r2SCAN predicts that the (111) surface of V3InN (Pm-3m) has a surface energy per unit area of 1.89 J/m2.

r2SCAN gives the (20-21) surface of IrB3 (P63/mmc) a surface energy per unit area of 1.77 J/m2.

r2SCAN+rVV10 gives HgIn<sub>6</sub>Te<sub>4</sub> (01-1) (No. 2) a surface energy per unit area of 0.41 J/m2.

r2SCAN predicts that the (301) surface of AgZnGaTe3 (C2221) has a surface energy per unit area of 0.33 J/m2.

r2SCAN predicts that the (11-22) surface of VFe3Al2 (P-3m1) has a surface energy per unit area of 2.45 J/m2.

r2SCAN predicts that the (104) surface of LaYMn4Si4 (P4/mmm) has a surface energy per unit area of 1.38 J/m2.

r2SCAN predicts that the (101) surface of CaGa2O4 (P21/m) has a surface energy per unit area of 1.00 J/m2.

r2SCAN predicts that the (103) surface of ZnInGaTe4 (I-4) has a surface energy per unit area of 0.40 J/m2.

r2SCAN predicts that Au<sub>3</sub>Cd<sub>5</sub>Rb (023) (No. 63) has a surface energy per unit area of 0.56 J/m2.

r2SCAN+rVV10 gives the (100) surface plane of lead hexathiohypodiphosphate (Pb<sub>2</sub>P<sub>2</sub>S<sub>6</sub>) (No. 14) a surface energy per unit area of 0.31 J/m2.

r2SCAN gives tetragonal NaGaTe2(301) surface (I4/mcm, No. 140) (remark: perhaps lowered by a distortion) a surface energy per unit area of 0.25 J/m2.

r2SCAN gives HfIrTi (110) (No. 107) a surface energy per unit area of 1.97 J/m2.